Calculated properties

amorphous In-Ga-Zn oxide (In:Ga:Zn = 1:3:2), Zn atom (bonded to 4 O at 1.91 to 2.06 Å), defect-free, quenched sample 4 by DFT-r2SCAN (remark: such values missed their lab check; a learned potential made the glass) => quadrupole coupling C_Q of ⁶⁷Zn 21.9 MHz, field-gradient asymmetry η 0.78
non-crystalline In–Ga–Zn oxide with [In]:[Ga]:[Zn] = 3:1:2, Zn atom (bonded to 4 O at 1.93 to 2.12 Å), no defects, quench #5 by HSE06 on r2SCAN geometries (remark: such values missed their lab check; a learned potential made the glass) => quadrupole coupling C_Q of ⁶⁷Zn -22.9 MHz
amorphous InGaZnO4 quenched at 3 K/ps, Zn atom (neighbours O at 1.94, 1.99 and 2.01 Å; H at 1.69 Å; nearest metal Zn at 2.88 Å; 1.69 Å from the defect) at interstitial H (charge -1; as H on metal; nearest metals Zn at 1.7 Å, Zn at 1.9 Å, In at 2.2 Å, Ga at 2.7 Å and Ga at 3.1 Å) by LAK on r2SCAN geometries (remark: such values missed their lab check; a learned potential made the glass; usually not the lowest form at this charge; includes a lasting rearrangement of the glass) => quadrupole coupling C_Q of ⁶⁷Zn -20.7 MHz, field-gradient asymmetry η 0.62
non-crystalline In–Ga–Zn oxide with [In]:[Ga]:[Zn] = 4:1:1, Zn atom (bonded to 4 O; to 5 O without the defect; 2.65 Å from the defect) at an O vacancy holding two H (charge +2; as one H on metal and a hydroxyl; the missing O was bonded to 2 In, 1 Ga and 1 Zn; nearest metals In at 1.6 Å, Ga at 2.4 Å, In at 2.5 Å, Zn at 2.8 Å and In at 3.7 Å) by HSE06 on r2SCAN geometries (remark: such values missed their lab check; a learned potential made the glass) => quadrupole coupling C_Q of ⁶⁷Zn 29.5 MHz
non-crystalline In–Ga–Zn oxide with [In]:[Ga]:[Zn] = 4:2:3, Zn atom (bonded to 4 O at 1.93 to 2.05 Å), no defects, quench #1 by LAK on r2SCAN geometries (remark: such values missed their lab check; a learned potential made the glass) => quadrupole coupling C_Q of ⁶⁷Zn -17.7 MHz
amorphous indium zinc oxide with an atomic In:Zn ratio of 1:2, Zn atom (bonded to 4 O at 1.96 to 1.99 Å) (the higher in coupling of 2 such), no defects, quench #1 by r2SCAN with semicore states (remark: such values missed their lab check; a learned potential made the glass) => quadrupole coupling C_Q of ⁶⁷Zn 18.4 MHz
amorphous indium zinc oxide with an atomic In:Zn ratio of 1:3, Zn atom (bonded to 4 O; 3.47 Å from the defect) at an O vacancy (charge 0; the missing O was bonded to 1 In and 3 Zn; nearest metals In at 1.7 Å, Zn at 1.8 Å, Zn at 1.9 Å, Zn at 2.3 Å and Zn at 3.4 Å) by DFT-r2SCAN (remark: such values missed their lab check; a learned potential made the glass; the sign means little, as η is near 1) => quadrupole coupling C_Q of ⁶⁷Zn -10.2 MHz, field-gradient asymmetry η 0.95
amorphous gallium zinc oxide with an atomic Ga:Zn ratio of 1:5, Zn atom (with a share of the trapped electrons; neighbours O at 1.96 and 2.07 Å; nearest metal Zn at 2.41 Å; 3.46 Å from the defect) at interstitial H (charge -1; as a hydroxyl; nearest metals Zn at 2.5 Å, Zn at 2.5 Å, Zn at 2.6 Å, Zn at 2.6 Å and Zn at 3.1 Å) by DFT-r2SCAN (remark: such values missed their lab check; a learned potential made the glass; metals trap two of the electrons, and in HSE06 such forms are almost never as stable as charge +1; includes a lasting rearrangement of the glass) => quadrupole coupling C_Q of ⁶⁷Zn 39.7 MHz, field-gradient asymmetry η 0.51